Simulation summary

N-on-O substitutional defect at the 180° ferroelectric domain wall parallel to (11-20) in R3c LiNbO3, the Y wall, charge -1, defect at (0.25, 0.625, 0.875) of the non-polar parent's rhombohedral cell, one defect per 82 Å² of wall by r2SCAN+rVV10 -> shortest bond of N (at its best place at the wall) 1.87 Å, Bader charge of N (at its best place at the wall) -1.41 e, shortest bond of N (in its preferred domain) 1.85 Å, Bader charge of N (in its preferred domain) -1.47 e
substitutional nitrogen at the O site in the 180° polarization domain wall lying on (010) in Pca2_1 HfO2, with the tetragonal pattern kept and the polar layers in register, charge -1, defect at (0.25, 0.75, 0.25) of the non-polar parent's cell, 3-fold O site, one defect per 53 Å² of wall by r2SCAN+rVV10 -> shortest bond of N (at its best place at the wall) 2.05 Å, Bader charge of N (at its best place at the wall) -1.77 e, shortest bond of N (in its preferred domain) 1.99 Å, Bader charge of N (in its preferred domain) -1.70 e
Ta in place of Hf paired with N in place of O at the 180° domain wall on (010) in polar orthorhombic (Pca21) HfO2, with the tetragonal pattern reversed and the polar layers in register, which is locally Pbca, charge 0, defect at (0, 0, 0) and (0.25, -0.25, -0.25) of the non-polar parent's cell, 3-fold O site, one defect per 53 Å² of wall by r2SCAN+rVV10 -> shortest bond of N (in its preferred domain) 1.91 Å, Bader charge of N (in its preferred domain) -1.61 e